First-principles data

crystal  space group  functional  atomic volume [Å³ per atom]
NiPaSi  P6₃/mmc  r²SCAN  18
TlCoCl3  R-3c  HSE06  24